First-principles data

Calculations on CdZnSiO₄ (space group Imma) with MACE-MPA-0 (machine-learned potential) yield a V/N of 11 Å^3/atom.
With PBEsol, we obtain for the (101̄0) C14 ZrAl₂ surface (13.7 Å film) a vacuum work function of 3.9 eV.
With LDA, we obtain for a N_O center (site 5 of 6) in ZrTiSi₂O₈ (space group Pm) (12.5% N) a calculated width of the largest electronic gap close to EF of 2.647 eV and a calculated energy gap between occupied and unoccupied states of 0.175 eV.
With rev-vdW-DF2, we obtain for 3R-Nb₂CS₂ a density of electronic states g(E) within roughly 0.2 eV on either side of the Fermi level of 0.313 states/eV per atom.
With HSE06, we obtain for a two-dimensional crystal of ordered AlTe₀.₅Se₀.₅ (space group R3m) (4 layers) (remark: doubtful: the run may have ended in a false, metastable or unconverged electronic or spin state) a calculated band gap Eg of 1.5 eV.
With PBE, we obtain for the (101̄0) La₃ScIn₂ surface (space group P3̄m1) (4.8 Å film) an average nearest-neighbor distance of 3.272 Å, a geometric slab thickness excluding atomic radii of 3.433 Å and a shortest nearest-neighbor distance of 3.209 Å.
With r2SCAN, we obtain for a Ge_N center in In₄NPAs₂ (space group P1) (1 in 4) (remark: doubtful: the average over energy may be far from the value at the Fermi level itself, and can even change the other way) a density of electronic states g(E) within roughly 0.4 eV on either side of the Fermi level of 0.149 states/eV per atom.
With PBE, we obtain for the (11-20) surface of NiCdZnSn (space group P3m1) (8.4 Å film) a calculated band gap Eg of 0.0 eV.
Calculations on In3Ga2P4As (space group R3m) with PET-OMAD-S (machine-learned potential) yield a bulk modulus of 66 GPa.
As measured, HgTe (F-43m) has an ionisation energy of 5.5 eV (photoelectric threshold). With PBEsol, we obtain for the (110) surface of HgTe (space group F-43m) (6.9 Å film) a VBM depth below vacuum of 4.9 eV.
Calculations on Si3C2Ge (space group C2) with LDA (remark: doubtful: it includes the strain energy of another functional's geometry) yield an E_f of 0.1 eV atom⁻¹.
Calculations on a Ta_W center in WMoSe₃Te (space group P3m1) (1 in 4) with PBE0 (remark: doubtful) yield a total spin moment ms of the cell of 0.500 μB and a largest local magnetic moment (spin contribution) of 0.094 μB.
Calculations on the (010) PtPdMg₂ surface (space group C2/m) (4.5 Å film) with PET-MAD-S 1.6 (machine-learned potential) yield a surface formation energy of 1.4 J/m2.
Calculations on a neutral Co-on-Al antisite (site 1 of 3) in Al3FeCo2Ni2 (space group I4mm) (32-atom cell, from the pure elements) with PBEsol yield a defect formation enthalpy ΔHf of 1.5 eV.
Calculations on the (112̄0) BaGeF₆ surface (space group R3̄m) (11.2 Å film) with PBE+D3 yield a calculated smallest direct gap of 5.386 eV.
Calculations on MgCd₂C₃N₆ (space group C2/m) with LDA (remark: doubtful: it includes the strain energy of another functional's geometry) yield an E_f of -0.3 eV atom⁻¹.
In experiments on GaSe (phase not stated), the electron affinity is 3.35 eV. Calculations on a sheet of delta-GaSe (space group P63mc) (3 layers) with PBE+D3(BJ) yield an EA of 4.1 eV.
Calculations on Mn substituting for Fe (next to 4 Co, 4 Ni and 4 Pt) in Fe2Co3PtNi2 (space group Pmmm) (25% Mn) with r2SCAN yield a density of electronic states g(E) within roughly 0.4 eV on either side of the Fermi level of 0.686 states/eV per atom, a near-EF spin polarization of -55.28 %, a total spin moment ms of the cell of 26.42 μB and a largest local magnetic moment (spin contribution) of 3.549 μB.
With r2SCAN+rVV10, we obtain for a neutral Geᵢ center in HfGeTe₄ (space group Cmc2₁) (36-atom cell) (remark: doubtful: the moment doesn't fit the electron count, so bands are partly filled on this k-mesh) a total spin moment ms of the cell of 0.701 μB and a largest local magnetic moment (spin contribution) of 0.074 μB.
With PW91, we obtain for the (110) RbAu surface (space group Pm3̄m) (8.9 Å film) (remark: doubtful: it includes the strain energy of another functional's geometry) a surface formation energy of 0.2 J/m2.
With HSE06@PBE, we obtain for the (001) BiSeCl surface (space group Pnma) (15.0 Å film) a calculated smallest direct gap of 2.442 eV.
Calculations on a neutral Biᵢ center in LuBi₂O₄Cl (space group P4/mmm) (32-atom cell, from the pure elements) with PBE+D4 (remark: doubtful: it includes the strain energy of another functional's geometry) yield a defect formation enthalpy ΔHf of 4.9 eV.
With vdW-DF-C09, we obtain for a two-dimensional crystal of H₄SnN₂F₂ (space group C2/m) (2 layers) a calculated smallest direct gap of 3.598 eV.
Calculations on ZrSnSe₄ (space group P2/m) with LDA (remark: without LO-TO splitting) yield a maximum zone-center phonon frequency (no LO-TO splitting) of 249 1/cm.
Calculations on a Ga_Sn center (site 1 of 2) in a sheet of Sn₃Se₂S₄ (1 in 12) with PBE yield a lattice parameter a of 6.449 Å, a lattice parameter b of 11.24 Å, a distance between the outermost atomic planes of 3.303 Å, an average distance from the impurity site to the 6 nearest atoms of 2.565 Å and a change in the in-plane area per atom of -1.151 %.
Calculations on an Ag_Mg center (site 1 of 3) in Mg₄H₇F (space group Amm2) (1 in 8) with AM05 yield a ΔE_sub of 3.4 eV.
With PBE, we obtain for the (001) surface of Ba2MnO3 (space group C2/c) (19.0 Å film) (remark: not the ground state) a largest local magnetic moment (spin contribution) of 3.680 μB.
Calculations on orthorhombic SrCuO₂ with MACE-MPA-0 (machine-learned potential) yield a V/N of 15 Å^3/atom.
With PBEsol, we obtain for Al5AsP4 (space group Cm) a lattice parameter a of 6.750 Å, a lattice parameter b of 3.910 Å, a unit-cell parameter c of 16.07 Å, a crystal density of 2.639 g/cm³, an average nearest-neighbor distance of 2.377 Å and an avg. distance from P to its 4 NNs of 2.380 Å.
Calculations on BAlAsSb (space group Pmm2) with PBEsol yield a density of electronic states g(E) within roughly 0.4 eV on either side of the Fermi level of 0.114 states/eV per atom.
With PBEsol+U, we obtain for Mn₂VPO₇ (space group Cm) a magnetic moment of 0.9 μ_B/atom.
With PBE, we obtain for Ge₃CSi₄O₁₆ (space group C2) an alloy formation enthalpy from the C2221 parent compounds GeSiO₄ and CSiO₄ of 5.193 meV/atom.